Simulation summary

We ran HSE06 on CoTaO3 in R-3 and found that its magnetic moment is 0.40 μB/atom.
When HfCuAl in P4/nmm (on the lattice of HfCuSn) is calculated with GGA-PBEsol, the density of states within about 0.2 eV of the Fermi level is 0.717 states/eV per atom, the Drude plasma energy (mean over directions) is 4.048 eV, the Drude plasma energy (in the basal plane) is 4.531 eV, the Drude plasma energy (along c) is 2.846 eV, the resistivity times mean free path, ρλ (mean over directions) is 14.01 10⁻¹⁶ Ω m² and the resistivity times mean free path, ρλ (in the basal plane) is 11.24 10⁻¹⁶ Ω m².
When CuBiTe in Pmn21 is calculated with GGA-PBEsol, the volume is 24.5 Å³/atom.
When Sr2AuP in R3m is calculated with WC, the lowest optical phonon at the zone centre (negative if imaginary) is 64.73 cm⁻¹.
We ran SCAN+rVV10 on Cd2Pb2AsP2Sb in C2 and found that its density of states within about 0.2 eV of the Fermi level is 0.042 states/eV per atom.
When lanthanum sesquioxide in R-3 is calculated with GGA-PBEsol, the energy relative to the P-3m1 structure is 99.37 meV/atom.
We ran HISS on BaMn2Bi2 in P-3m1 (remark: not the ground state) and found that its volume is 33.5 Å³/atom.
We ran LDA on CsRbTeF4Br2 in I-4m2 (remark: doubtful: it includes the strain energy of another functional's geometry) and found that its formation energy is -2.15 eV/atom.
When InTi2Mo in P4/mmm is calculated with GGA-PBEsol, the density of states within about 0.2 eV of the Fermi level is 0.728 states/eV per atom, the mean Fermi velocity is 3.133 10⁵ m/s, the shear modulus (Hill average) is 59.34 GPa, the Young's modulus (Hill average) is 155.9 GPa, the elastic constant C11 is 241.0 GPa and the elastic constant C12 is 103.6 GPa.
When Ca4PbO5 in I4 (fixed Sr4PbO5 cell) is calculated with RS-DDH, the calculated band gap is 4.50 eV.
When LaHg3Al in I4mm (+1% biaxial strain in the (001) plane) is calculated with GGA-PBEsol, the volume is 23.6 Å³/atom.
When Na2PbGeSe4 in Cm (ε_biax = +2.25% in the (010) plane) is calculated with r²SCAN, the calculated band gap is 1.58 eV.
We ran OFR2 on Ti3Pd in Pm-3n and found that its density of states within about 0.2 eV of the Fermi level is 1.335 states/eV per atom.
We ran HSE06+BSE on cubic barium difluoride (starting from the C2/m structure) and found that its binding energy of the lowest direct exciton is 1.278 eV, its energy of the lowest bright exciton is 7.564 eV and its refractive index at 589 nm with excitons is 1.626. Experimentally, it has a refractive index of 1.5 (rounded value).
When scheelite-type strontium molybdate(VI) is calculated with DD-RSH-CAM, the calculated smallest direct gap is 7.068 eV.
We ran PET-OMAD-S (machine-learned potential) on Ga3Sb3Te4Se2 in P-1 and found that its formation energy is -0.17 eV/atom.
We ran MN15 on HgCd4SeTe4 in R3m (ε_biax = +1.5% in the (0001) plane) and found that its calculated band gap is 1.49 eV.
We ran GGA-PBEsol on Pd3FeAg2 in P4/mmm (remark: doubtful: it relaxed to a cell whose proportions differ from the given one's by over 8%) and found that its density of states within about 0.2 eV of the Fermi level is 0.613 states/eV per atom, its spin polarisation near the Fermi level is -48.06 %, its shear modulus (Hill average) is 54.47 GPa, its Young's modulus (Hill average) is 147.1 GPa, its elastic constant C11 is 244.6 GPa and its elastic constant C12 is 100.8 GPa.
We ran r²SCAN on AgAlSiO4 in I-4 and found that its formation energy is -2.50 eV/atom.
We ran SevenNet-l3i5 (machine-learned potential) on Rb3AgTe in P63/m and found that its formation energy is -0.65 eV/atom.
We ran r2SCAN+D3(BJ) on MgHg2Zn2Te5 in R3m and found that its electron effective mass is 0.07 m_e.
When antimonic oxide in Fdd2 ((001) plane strained biaxially by +2%, remaining dimensions unchanged) is calculated with r2SCAN+D3(BJ)-ATM, the calculated band gap is 1.45 eV. Experiment gives Sb2O5 (phase not stated) a band gap of 3.0 eV (anodic passive film on the metal).
We ran r2SCAN+D3(BJ) on CaThI6 in C2/m and found that its electron effective mass is 1.07 m_e.
When Rb2In4IClBr4 in Cmmm is calculated with GGA-PBEsol, the hole mass (harmonic mean over directions) is 0.427 m_e and the highest zone-centre vibration of the computed cell is 138.6 cm⁻¹.